{"formula": "HfO2/SiO2 on Si(001) (model 2)", "case": "Si dangling bond (backed by two Si and one O) (charge +1; 1.0 Å into the Si from the Si/SiO2 interface at the channel's upper face; nearest its centre are Si at 0.0 Å, O at 1.6 Å and Si at 2.3 Å) in a stack", "xc": "PBEsol on HSE06 geometries", "remark": "atoms' shifts narrowly missed their lab check; one small model of the interface", "initial-state Si 2p XPS shift produced by the defect at a single atomic site 0.0 Å from its center [eV]": 1.34, "initial-state O 1s XPS shift produced by the defect at a single atomic site 1.6 Å from its center [eV]": 0.94, "change in Si 2p binding energy on introducing the defect (initial-state model, 2-atom average at 2.3 Å from the defect centre) [eV]": 0.66, "initial-state Si 2p XPS shift produced by the defect at a single atomic site 3.1 Å from its center [eV]": 0.45, "change in Si 2p binding energy on introducing the defect (initial-state model, 2-atom average at 3.3 Å from the defect centre) [eV]": 0.46, "change in Si 2p binding energy on introducing the defect (initial-state model, 3-atom average at 3.8 Å from the defect centre) [eV]": 0.31}